DFT results

amorphous Ga₂O₃, O atom (bonded to 3 Ga; 3.24 Å from the defect) at an O vacancy (charge 0; the missing O was bonded to 3 Ga; nearest metals Ga at 1.6 Å, Ga at 1.6 Å, Ga at 2.7 Å, Ga at 3.1 Å and Ga at 3.6 Å)
functional: HSE06 on r²SCAN geometries
remark: such values missed their lab check; a learned potential made the glass
¹⁷O NMR quadrupolar coupling parameter C_Q: 6.67 MHz

amorphous oxide of In and Ga in the atomic ratio 1:5, O atom (bonded to 1 In and 2 Ga at 1.86 to 2.11 Å) (the lower in coupling of 2 such), defect-free, quenched sample 4
functional: DFT (r2SCAN)
remark: such values missed their lab check; a learned potential made the glass
¹⁷O NMR quadrupolar coupling parameter C_Q: 4.06 MHz
EFG asymmetry parameter η: 0.52

amorphous Ga-Zn oxide (Ga:Zn = 5:1), O atom (bonded to 3 Ga at 1.83 to 1.92 Å) (the highest in coupling of 3 such), defect-free, quenched sample 6
functional: HSE06 on r²SCAN geometries
remark: such values missed their lab check; a learned potential made the glass
¹⁷O NMR quadrupolar coupling parameter C_Q: 6.30 MHz

amorphous oxide of In and Zn in the atomic ratio 1:2, O atom (bonded to 1 In and 3 Zn at 1.97 to 2.15 Å), defect-free, quenched sample 5
functional: DFT (r2SCAN)
remark: such values missed their lab check; a learned potential made the glass
¹⁷O NMR quadrupolar coupling parameter C_Q: 2.05 MHz
EFG asymmetry parameter η: 0.52

amorphous oxide of Ga and Zn in the atomic ratio 2:1, O atom (bonded to 2 Ga and 1 Zn; 2.71 Å from the defect) at interstitial H (charge -1; as H on metal; nearest metals Zn at 1.6 Å, Ga at 1.9 Å, Ga at 2.9 Å, Ga at 2.9 Å and Ga at 3.0 Å)
functional: LAK on r²SCAN geometries
remark: such values missed their lab check; a learned potential made the glass; usually not the lowest form at this charge
¹⁷O NMR quadrupolar coupling parameter C_Q: 5.63 MHz

amorphous Ga-Zn oxide (Ga:Zn = 1:1), O atom (bonded to 2 Ga and 1 Zn; 2.62 Å from the defect) at interstitial H (charge -1; as a hydroxyl; nearest metals Zn at 2.2 Å, Zn at 2.5 Å, Ga at 2.7 Å, Ga at 2.8 Å and Ga at 3.0 Å)
functional: HSE06 on r²SCAN geometries
remark: such values missed their lab check; a learned potential made the glass; metals trap two of the electrons
¹⁷O NMR quadrupolar coupling parameter C_Q: 5.01 MHz

amorphous In-Zn oxide (In:Zn = 1:5), O atom (bonded to 3 Zn; to 4 Zn without the defect; 2.51 Å from the defect) at interstitial H (charge +1; as a hydroxyl; nearest metals Zn at 2.4 Å, Zn at 2.4 Å, Zn at 2.6 Å, Zn at 2.6 Å and In at 2.7 Å)
functional: LAK on r²SCAN geometries
remark: such values missed their lab check; a learned potential made the glass
¹⁷O NMR quadrupolar coupling parameter C_Q: 3.19 MHz

amorphous In-Zn oxide (In:Zn = 2:1), O atom (bonded to 3 In and 1 Zn; 3.54 Å from the defect) at an O vacancy (charge +2; the missing O was bonded to 3 In; nearest metals In at 2.0 Å, In at 2.0 Å, In at 2.2 Å, In at 3.4 Å and In at 3.4 Å)
functional: DFT (r2SCAN)
remark: such values missed their lab check; a learned potential made the glass
¹⁷O NMR quadrupolar coupling parameter C_Q: -3.11 MHz
EFG asymmetry parameter η: 0.53

amorphous oxide with a metal composition of In:Ga:Zn = 2:3:1, O atom (bonded to 1 In, 2 Ga and 1 Zn; 3.93 Å from the defect) at interstitial H (charge -1; as a hydroxyl; nearest metals Ga at 2.3 Å, Ga at 2.4 Å, In at 2.7 Å, In at 2.8 Å and In at 3.0 Å)
functional: LAK on r²SCAN geometries
remark: such values missed their lab check; a learned potential made the glass; metals trap two of the electrons, and in HSE06 such forms are almost never as stable as charge +1; includes a lasting rearrangement of the glass
¹⁷O NMR quadrupolar coupling parameter C_Q: 2.09 MHz

amorphous oxide with a metal composition of In:Ga:Zn = 1:1:4, O atom (bonded to 1 In and 3 Zn; 3.93 Å from the defect) at interstitial H (charge -1; as a hydroxyl; nearest metals Zn at 2.4 Å, Ga at 2.6 Å, Zn at 2.6 Å, Ga at 2.7 Å and Zn at 2.8 Å)
functional: DFT (r2SCAN)
remark: such values missed their lab check; a learned potential made the glass; the structure isn't a minimum in HSE06; it may ionize in a larger cell; metals trap two of the electrons, and in HSE06 such forms are almost never as stable as charge +1; includes a lasting rearrangement of the glass
¹⁷O NMR quadrupolar coupling parameter C_Q: -2.04 MHz
EFG asymmetry parameter η: 0.78

amorphous oxide with a metal composition of In:Ga:Zn = 10:1:1, O atom (bonded to 2 In and 1 Ga; 3.21 Å from the defect) at an O vacancy with one H 2.3 Å away (charge -1; as H on metal; the missing O was bonded to 3 In; the metals nearest to the vacant site are In at 1.5 Å, In at 1.9 Å, In at 2.3 Å, In at 3.1 Å and In at 3.5 Å)
functional: DFT (r2SCAN)
remark: such values missed their lab check; a learned potential made the glass; it may ionize in a larger cell; metals trap two of the electrons, and in HSE06 such forms are almost never as stable as charge +1
¹⁷O NMR quadrupolar coupling parameter C_Q: 4.53 MHz
EFG asymmetry parameter η: 0.46

amorphous oxide with a metal composition of In:Ga:Zn = 4:1:1, O atom (bonded to 4 In; 2.97 Å from the defect) at interstitial H (charge -1; as a hydroxyl; nearest metals In at 2.6 Å, In at 2.7 Å, In at 2.7 Å, In at 3.0 Å and In at 3.1 Å)
functional: LAK on r²SCAN geometries
remark: such values missed their lab check; a learned potential made the glass; it may ionize in a larger cell; metals trap two of the electrons, and in HSE06 such forms are almost never as stable as charge +1
¹⁷O NMR quadrupolar coupling parameter C_Q: -1.82 MHz

amorphous oxide of In and Ga in the atomic ratio 2:1, O atom (bonded to 2 In and 1 Ga at 1.85 to 2.09 Å), defect-free, quenched sample 8
functional: HSE06 on r²SCAN geometries
remark: such values missed their lab check; a learned potential made the glass
¹⁷O NMR quadrupolar coupling parameter C_Q: 5.59 MHz

amorphous oxide with a metal composition of In:Ga:Zn = 3:2:1, O atom (bonded to 3 In and 1 Ga; 2.49 Å from the defect) at an O vacancy holding one H (charge -1; as H on metal; the missing O was bonded to 2 In, 1 Ga and 1 Zn; nearest metals Ga at 1.6 Å, In at 2.1 Å, In at 2.2 Å, Zn at 2.9 Å and Zn at 3.0 Å)
functional: LAK on r²SCAN geometries
remark: such values missed their lab check; a learned potential made the glass; it may ionize in a larger cell; metals trap two of the electrons, and in HSE06 such forms are almost never as stable as charge +1
¹⁷O NMR quadrupolar coupling parameter C_Q: -1.98 MHz

amorphous oxide of In and Zn in the atomic ratio 1:1, O atom (bonded to 2 In and 2 Zn; 3.74 Å from the defect) at interstitial H (charge -1; as a hydroxyl; nearest metals In at 2.5 Å, In at 2.7 Å, In at 2.8 Å, In at 2.8 Å and In at 3.1 Å)
functional: HSE06 on r²SCAN geometries
remark: such values missed their lab check; a learned potential made the glass; it may ionize in a larger cell; metals trap two of the electrons, and in HSE06 such forms are almost never as stable as charge +1
¹⁷O NMR quadrupolar coupling parameter C_Q: 2.74 MHz

amorphous oxide of In and Zn in the atomic ratio 5:1, O atom (bonded to 3 In and 1 Zn; 3.48 Å from the defect) at interstitial H (charge -1; as a hydroxyl; nearest metals Zn at 2.4 Å, Zn at 2.4 Å, Zn at 2.5 Å, In at 2.5 Å and In at 3.1 Å)
functional: DFT (r2SCAN)
remark: such values missed their lab check; a learned potential made the glass; metals trap two of the electrons, and in HSE06 such forms are almost never as stable as charge +1; includes a lasting rearrangement of the glass
¹⁷O NMR quadrupolar coupling parameter C_Q: 2.33 MHz
EFG asymmetry parameter η: 0.35